Computed values

* Ni(001) in contact with SnO₂(100) (rutile structure): r2SCAN+rVV10 equilibrium interfacial distance d0 1.34 Å
* LiNpSb₂ (P4/nmm, No. 129): GGA-PBEsol energy to promote an f electron to empty band states (Hubbard-I limit) 1.3 eV
* amorphous Al₂O₃ with a Tc₃Zr overlayer: r2SCAN meta-GGA (remark: a learned potential made the glass; this method failed a lab check: effective work function on HfO₂) Φm,eff 4.03 eV
* Sn(100) in contact with Sn-ended CaSnO₃(010) (orthorhombic perovskite structure): r2SCAN+rVV10 (remark: this method failed a lab check: a work of adhesion's change between two substrates) separation work 1.06 J/m², work of adhesion (lesser of the work of separation and twice the metal surface energy) 1.06 J/m², θc 38.8 degrees
* hexagonal WSe₂(0001) covered by antiperovskite Ti₃InN(111): r2SCAN+rVV10 (remark: this method failed a lab check: work of separation) ideal work of separation (W_sep) 1.10 J/m²
* 413 MAX phase AlTi₄N₃(0001)/cubic BeSe(110) interface: r2SCAN+rVV10 with HSE06 band edges (remark: this method failed a lab check: a barrier's change between two metals on one substrate) Schottky barrier to the conduction band 0.865 eV, Schottky barrier to the valence band 2.47 eV
* tetragonal Ca₄As₂O(101) covered by γ′-Cu₃Al(100): r2SCAN+rVV10 shortest nearest-neighbour distance across the interface 2.55 Å, interfacial dipole 2.59 eV
* orthorhombic Ca₃GeO(121)/cubic RuSi(110) stack: r2SCAN+rVV10 with HSE06 band edges valence band offset of Ca₃GeO with respect to RuSi 0.548 eV, conduction band offset of Ca₃GeO with respect to RuSi 0.461 eV
* InAs₀.₈₇₅P₀.₁₂₅/In₀.₉₃₇₅Ga₀.₀₆₂₅P heterojunction, strained to InP (001): HSE06 + SOC conduction band offset of In₀.₉₃₇₅Ga₀.₀₆₂₅P with respect to InAs₀.₈₇₅P₀.₁₂₅ 0.410 eV, valence band offset of InAs₀.₈₇₅P₀.₁₂₅ with respect to In₀.₉₃₇₅Ga₀.₀₆₂₅P 0.508 eV, calculated band gap of InAs₀.₈₇₅P₀.₁₂₅ 0.447 eV, calculated band gap of In₀.₉₃₇₅Ga₀.₀₆₂₅P 1.36 eV
* cubic AlP(100)/rock-salt TmN(100) stack: r2SCAN+rVV10 with HSE06 band edges (remark: 4f levels left out) valence band offset of AlP with respect to TmN 0.0223 eV, conduction band offset of AlP with respect to TmN 1.35 eV
* orthorhombic TiSi(110) covered by fcc Ac(100): r2SCAN+rVV10 ideal work of separation (W_sep) 2.10 J/m², shortest nearest-neighbour distance across the interface 2.95 Å, contact potential difference (CPD) -1.43 eV
* amorphous HfO₂ with a V₃Hf overlayer: r2SCAN meta-GGA (remark: a learned potential made the glass) vacuum work function of the separated metal slab 3.68 eV, work of adhesion Wad for rigid separation 3.90 J/m²